Calculated properties

We ran r²SCAN on an O atom (neighbours Zn at 2.03 Å (which has 4 O), In at 2.07 Å (5 O), In at 2.12 Å (5 O), In at 2.42 Å (4 O); 4.47 Å from the defect) at an O vacancy holding one H (charge 0; as H on metal; the missing O was bonded to 1 In, 1 Ga and 1 Zn; nearest metals Ga at 1.7 Å, Zn at 2.2 Å, In at 2.6 Å, Zn at 3.1 Å and Zn at 3.5 Å) in low-density non-crystalline InGaZnO4 (mass density 5.53 g/cm³) (remark: a learned potential made the glass; this form is never the stable one in HSE06) and found that its l = 0 component of the spin population in the atom's PAW augmentation sphere is 0.010 electrons and its p spin population ρp inside the atom's PAW sphere is 0.056 electrons.